Calculated properties

At the PET-OMat-S (machine-learned potential) level, KEuAg2As2 (P-3m1) (remark: without LO-TO splitting) shows a highest zone-center phonon frequency of 174 cm-1. At the GGA-PBEsol level, YSc2InN4 (Cm) shows a hole mass (harmonic mean over directions) of 0.410 m_e. According to GGA-PBE, B2 TiZn (Pmma before structural optimization) has a bulk modulus of 115 GPa. According to SevenNet-0 (machine-learned potential), α-PbO (P4/nmm) (remark: doubtful: it includes the strain energy of another functional's geometry) has a formation energy of -1.2 eV/atom. In experiments on it, the formation enthalpy is -219 kJ/mol (litharge (red), 298.15 K). At the rev-vdW-DF2 level, SnGeSe2 (Pmc2_1) (under uniaxial strain of +1% in the [100] direction) shows a lattice constant a of 4.071 Å, a lattice constant b of 4.411 Å, a lattice constant c of 11.30 Å, a density of 5.716 g/cm³, a mean distance to the nearest neighbour of 2.641 Å and a shortest distance from Sn to its first shell of neighbours of 2.813 Å. At the vdW-DF-cx level, SrCaHf2O6 (P4/mmm) (remark: doubtful) shows a hole mass (harmonic mean over directions) of 1.250 m_e. At the RPBE level, face-centered cubic Ti shows a density of states within about 0.2 eV of the Fermi level of 1.763 states/eV per atom, a mean Fermi velocity of 3.250 10⁵ m/s, a shear modulus (Hill average) of 37.33 GPa, a Young's modulus (Hill average) of 99.99 GPa, an elastic constant C11 of 128.2 GPa and an elastic constant C12 of 91.47 GPa. When Ti (P63/mmc) is measured, the shear modulus is 44.8 GPa (polycrystal, 298 K) and the Young's modulus is 110 GPa (approximate). According to GGA-PBE, Te3MoO12 (R-3) has a lattice constant a of 10.49 Å, a lattice constant c of 6.426 Å, a density of 5.460 g/cm³, a mean distance to the nearest neighbour of 1.926 Å, a shortest distance from Mo to its first shell of neighbours of 1.907 Å and a longest distance from Mo to its first shell of neighbours of 1.907 Å. According to RPBE, CuPt-ordered Ga2PAs (R3m) (remark: without LO-TO splitting) has a highest zone-center phonon frequency of 336 cm-1. At the DFT-LDA level, Li2TaVO6 (C2/m) shows a mean distance from the V site to its 6 nearest neighbours of 1.882 Å. At the SevenNet-l3i5 (machine-learned potential) level, MgScCH (P4/mmm) (remark: without LO-TO splitting) shows a highest zone-center phonon frequency of 862 cm-1. According to SevenNet-0 (machine-learned potential), HfWTi2O8 (Pm) (remark: without LO-TO splitting) has a highest zone-center phonon frequency of 689 cm-1. According to revPBE, NaCl (under uniaxial strain of +2% in the [001] direction) has a lowest optical phonon at the zone centre (negative if imaginary) of 105.3 cm⁻¹. According to GGA-PBE, TaW2 (Fmmm) ((001) plane strained biaxially by +2.4%) (remark: without LO-TO splitting) has a highest zone-center phonon frequency of 188 cm-1. At the GGA-PBEsol level, MnFe2O4 (Fd-3m) shows a density of states within about 0.4 eV of the Fermi level of 0.746 states/eV per atom, a spin polarisation near the Fermi level of -70.01 % and a largest spin moment on one atom of 3.980 μB. Measurements on MnFe2O4 (Fd-3m) find an ordered moment of 4.6 μB (spinel, powder, for Mn, 4.2 K, mean over tetrahedral A site, about 81% Mn, rest Fe, neutron diffraction). At the HSE level, BaFe2ZrO6 (R3) shows a calculated band gap of 3.4 eV. At the GFN1-xTB (tight binding) level, Al3PAs2 (P3m1) shows an elastic constant C44 of 26.48 GPa. At the GGA-PBE level, hexagonal close-packed Re (under uniaxial strain of -0.8% in the [1-100] direction) shows a lattice constant a of 2.758 Å, a lattice constant c of 4.487 Å, a density of 20.80 g/cm³, a mean distance to the nearest neighbour of 2.752 Å, a shortest distance from Re to its first shell of neighbours of 2.752 Å and a longest distance from Re to its first shell of neighbours of 2.781 Å. Measurements on unstrained Re (hcp, P63/mmc) find a density of 21.02 g/cm³ (293 K). Measurements on unstrained Re (hexagonal, P63/mmc) find a = 2.762, c = 4.457 Å (298 K). According to mBJ, Sc3InO6 (R3) has a calculated band gap of 5.6 eV. According to CHGNet 0.3.0 (machine-learned potential), Mn2FeNi (P2/m) ((001) plane strained biaxially by -0.8%) has an energy relative to the unstrained cell of 1.358 meV/atom and a mean in-plane stress, positive in tension of -2.530 GPa. According to GGA-PBEsol, a sheet of Bi4Sb2Te9 (-1% biaxial strain in its plane) has an electron affinity of 4.2 eV. According to MACE-MPA-0 (machine-learned potential), HfSc3N4 (Pm-3m) (remark: without LO-TO splitting) has a highest zone-center phonon frequency of 503 cm-1. According to MACE-MPA-0 (machine-learned potential), FeIr2Ni4Ge (P4/mmm) has a volume of 12 Å³/atom. According to PET-OMat-S+D3(BJ) (machine-learned potential), In3GaSe2S2 (P3m1) has a bulk modulus of 29 GPa.